Computed values

1. initially bare 4H-SiC(11-20), after adsorbing 11.2 HCl per nm², 1.07 nm² cell: HSE06//r2SCAN+rVV10 (remark: a rebuilt layer, which a real surface needn't reach; r2SCAN+rVV10 missed its lab check on level shifts) shift of the vacuum level from the unmodified surface (against the potential deep in the slab) 0.94 eV
2. initially bare rutile GeO2(110), after replacing 5.6 O per nm² by S, surface unit cell of 1.07 nm²: RPBE//r2SCAN+rVV10 (remark: a rebuilt layer, which a real surface needn't reach; sensitive to the slab's thickness) shift of the vacuum level from the unmodified surface (against the potential deep in the slab) -0.10 eV
3. initially bare α-Al2O3(1-102), after replacing 8.2 O per nm² by 2 F each, 1.22 nm² cell: rev-vdW-DF2//r2SCAN+rVV10 (remark: a rebuilt layer, which a real surface needn't reach) shift of the vacuum level from the unmodified surface (against the potential deep in the slab) 2.06 eV
4. diamond(100)-(2×1), with one H on each dimer atom, after adsorbing 7.9 O per nm², 1.01 nm² cell: HSE06//r2SCAN+rVV10 (remark: r2SCAN+rVV10 missed its lab check on level shifts) shift of the vacuum level from the unmodified surface (against the potential deep in the slab) 1.05 eV
5. α-quartz SiO2(10-10) with 7.6 vicinal silanols per nm², after adsorbing 3.1 HCl per nm², surface unit cell of 1.31 nm²: HSE06//r2SCAN+rVV10 shift of the vacuum level from the unmodified surface (against the potential deep in the slab) 0.14 eV
6. initially bare tetragonal SrTiO3(001), SrO-ended, after replacing 9.9 O per nm² by 2 F each, 1.21 nm² cell: rev-vdW-DF2//r2SCAN+rVV10 (remark: a rebuilt layer, which a real surface needn't reach) shift of the vacuum level from the unmodified surface (against the potential deep in the slab) 1.52 eV
7. HBr-adsorbed rutile TiO2(110) (surface density 5.2 HBr nm⁻², no preadsorbed species), surface unit cell of 1.15 nm²: r2SCAN+rVV10 (remark: a rebuilt layer, which a real surface needn't reach; sensitive to the slab's thickness) shift of the vacuum level from the unmodified surface (against the potential deep in the slab) 0.58 eV
8. HF-adsorbed fluorinated m-HfO2(-111) (rearranged, with surface F, 6.1 HF/nm²), surface unit cell of 1.31 nm²: rev-vdW-DF2//r2SCAN+rVV10 (remark: a rebuilt layer, which a real surface needn't reach) shift of the vacuum level from the unmodified surface (against the potential deep in the slab) -1.43 eV
9. initially bare Si(100), with buckled dimers (p(2×2)), after adsorbing 5.1 HCl per nm², 1.18 nm² cell: rev-vdW-DF2//r2SCAN+rVV10 (remark: a rebuilt layer, which a real surface needn't reach; r2SCAN+rVV10 missed its lab check on level shifts) shift of the vacuum level from the unmodified surface (against the potential deep in the slab) 0.39 eV
10. Cl-saturated Ge(111) (one Cl bonded to each top Ge atom) after 4.8 Cl per nm² has been adsorbed, surface unit cell of 1.25 nm²: RPBE//r2SCAN+rVV10 (remark: a rebuilt layer, which a real surface needn't reach; r2SCAN+rVV10 missed its lab check on level shifts) shift of the vacuum level from the unmodified surface (against the potential deep in the slab) 0.02 eV